wurtzite Al0.75Sc0.25N with La on 8.33% of the cation sites, (0001) film at +1% biaxial strain, one quasi-random Al32Sc12La4N48 cell
functional: PBEsol
remark: not checked against measurements
open-circuit longitudinal sound velocity along the c axis: 8.04 km s⁻¹

ScNi2 (space group Fd-3m)
functional: r2SCAN
a-axis length: 6.848 Å
experiment: a = 6.926 Å (C15 Cu2Mg type)

the reaction AlHF2* → AlHF* + F* on W(110)
functional: r2SCAN+rVV10//rev-vdW-DF2
remark: the same calculation in rev-vdW-DF2 missed its lab check
forward barrier E_a,fwd, referenced to the adsorbed reactant: 0.57 eV
E_a,app (from the gas-phase reactant): -2.36 eV

low quartz (SiO₂), Na replacing Si (NaSi), using elemental reference phases for the atomic chemical potentials
functional: HSE06
remark: not checked against measurements
formation energy with the Fermi level at midgap: 10.61 eV
defect charge state q (E_F at midgap): -1 e
formation energy at the VBM for charge state +1: 8.67 eV
formation energy at the VBM for charge state -1: 14.52 eV
formation energy at the VBM for charge state -3: 23.75 eV

gas-phase reaction W(iBu)Cl5 → WCl5 + iBu
functional: CCSD(T)//PBE0-D3(BJ)
remark: spin-orbit coupling is treated only roughly
ΔH_diss(298 K) of the bond: 107.7 kJ mol⁻¹

orthorhombic ScRuSi
functional: RPBE + Boltzmann transport
remark: the same calculation in r2SCAN missed its lab check; the mean free path is too short for Boltzmann transport to be reliable
ρ_a(673 K), phonon-limited: 323 μΩ cm
b-axis phonon-limited resistivity at 673 K: 104 μΩ cm
ρ_ph along the c axis at 673 K: 184 μΩ cm
directionally averaged electron-phonon resistivity at 673 K: 165 μΩ cm

otherwise H-terminated 4H-SiC(112̄0), band of the umbrella of SiH3 bonded to C (mixed with the bend of SiH bonded to three C; one mode per cell) at the reacting site after the step SiH4(g) → SiH3* + H* (at two bonded surface atoms (bare Si and bare C)), 1.1 nm² supercell
functional: PBEsol
remark: the product may have lower forms
wave number (harmonic): 922 cm⁻¹

the reaction CHCHCHCH* + O* → CHCHCHC* + OH* on Mo(110)
functional: optB88-vdW//rev-vdW-DF2
remark: not checked against measurements
reaction energy with each species adsorbed separately: 0.75 eV

isolated neutral Al–Nb atom pair, lowest potential curve found, separated-atom asymptote set to zero
functional: scalar-relativistic CCSD(T)
remark: not checked against measurements; less sure, as one determinant describes the pair poorly
two-body interaction energy at 0.6 Å separation: 591.1 eV
two-body interaction energy at 0.7 Å separation: 358.0 eV
two-body interaction energy at 1.5 Å separation: 12.18 eV
two-body interaction energy at 1.8 Å separation: 2.441 eV

γ-InSe, interstitial P atom (Pᵢ)
functional: DD-RSH-CAM
remark: a lower state may be missing; unreliable, as a larger cell changes the relaxation energy greatly; this method missed its lab check on levels
Franck–Condon shift for hole capture at charge -1: 0.31 eV
mean phonon energy E_ph for capture of a hole by the -1 charge state: 16 meV

YNiAl (space group P6̄2m), r2SCAN-relaxed structure
functional: r2SCAN + SOC
areal ballistic conductance for transport normal to the (0001) plane: 0.772 ×10¹⁵ S/m²
areal ballistic conductance for transport normal to the (101̄0) plane: 0.444 ×10¹⁵ S/m²
areal ballistic conductance for transport normal to the (112̄0) plane: 0.450 ×10¹⁵ S/m²
areal ballistic conductance for transport normal to the (101̄1) plane: 0.732 ×10¹⁵ S/m²

V₃CP (space group Cmcm), r²SCAN meta-GGA geometry, axes labelled b, c, a from longest to shortest
functional: HSE06 + Boltzmann transport with a constant mean free path
remark: not checked against measurements
transverse orbital magnetoresistance ratio averaged over three axes for field times mean free path of 100 T nm: 1.2 %
transverse orbital magnetoresistance ratio averaged over three axes for field times mean free path of 1000 T nm: 32 %
longitudinal orbital MR (three-axis average, field × mean free path = 100 T nm): 0.54 %
longitudinal orbital MR (three-axis average, field × mean free path = 1000 T nm): 12 %